DFT results

Sc2Fe7 [C2/m] by DFT-r2SCAN → net magnetization 1.67 μ_B/atom
BC8 elemental silicon, -1.5% uniaxial strain along [110] by LC-ωPBE → energy difference ΔE with respect to the unstrained lattice 2.576 meV per atom, σ_uniaxial (tensile > 0) -3.206 GPa